DFT results

zinc-blende ZnS (F-43m), sulfur divacancy (v_S–v_S), energetically preferred configuration in each charge state
functional: HSE06
remark: not checked against measurements
variation in defect formation energy with Fermi level at the top of the valence band, charge state -2, isotropic volume change of +1.5%: 252 meV
strain-induced change in formation energy of the defect in charge state -2 with the Fermi level at the valence band maximum, most favourable orientation, (001) biaxial strain of -2%: -628 meV
ΔE_form (-1% strain, uniaxial stress ∥ [110], q = -2, E_F at VBM, most stable orientation): -216 meV
ΔE_form (+1% strain, uniaxial stress ∥ [110], q = -2, E_F at VBM, most stable orientation): -30 meV